First-principles data

Q: What does DFT-r2SCAN give for tetragonal HfMo2O6 (P42/mnm)?
A: The max. atomic moment is 1.13 Bohr magnetons, the μ_0M_s is 0.44 T, the magnitude of the spin polarization at the Fermi level is 100 % and the min(E_non-FM) − E_FM is 26 meV per magnetic atom.